First-principles data

Crystal; Space group; System; Method; Remark; Surface energy [J/m²]
rhombohedral Sb3Sn; #166; (10-11) slab, slab thickness = 12.3 Å; r²SCAN+SOC; doubtful: it includes the strain energy of another functional's geometry; 0.33
rhombohedral CoRu5; #155; (10-10) slab, slab thickness = 6.6 Å; PBEsol; doubtful; 3.66
rhombohedral Fe3Sb2Ti2; #160; (11-20) slab, slab thickness = 4.2 Å; HSE06; doubtful: it includes the strain energy of another functional's geometry; 1.91
tetragonal CdPb4S5; #79; (110) slab, slab thickness = 19.4 Å; TM; doubtful: it includes the strain energy of another functional's geometry; 0.37
orthorhombic GaRh3; #59; (100) slab, slab thickness = 8.7 Å; r²SCAN+SOC; doubtful: it includes the strain energy of another functional's geometry; 1.75
fluorite neptunia; -; (110) slab, slab thickness = 5.6 Å; PBEsol; -; 1.40
cubic IrMoTaTi; #216; (110) slab, slab thickness = 6.6 Å; PBEsol; -; 3.00
trigonal In2Mg7; #162; (11-20) slab, slab thickness = 5.5 Å; HSE06; doubtful: it includes the strain energy of another functional's geometry; 0.63
tetragonal InLaOSe2; #129; (100) slab, slab thickness = 6.1 Å; r²SCAN; -; 0.68
LaPtGa2; Cmcm; (001) surface, 8.6 Å film; optB88-vdW; doubtful: it includes the strain energy of another functional's geometry; 1.28
tetragonal NNbZr; #129; (110) slab, slab thickness = 9.3 Å; r²SCAN; -; 1.86
tetragonal MgMoZr2; #123; (110) slab, slab thickness = 7.2 Å; LDA; doubtful: it includes the strain energy of another functional's geometry; 1.80
trigonal Na2Nb2SSe3; #156; (11-20) slab, slab thickness = 7.0 Å; WC; doubtful: it includes the strain energy of another functional's geometry; 1.18
monoclinic BCa3Ir2; #15; (100) slab, slab thickness = 13.4 Å; r²SCAN; -; 1.14
orthorhombic AlCaNi; #57; (010) slab, slab thickness = 3.7 Å; LDA; doubtful: it includes the strain energy of another functional's geometry; 1.47
tetragonal CCaNNi; #129; (100) slab, slab thickness = 5.1 Å; PBEsol; -; 1.57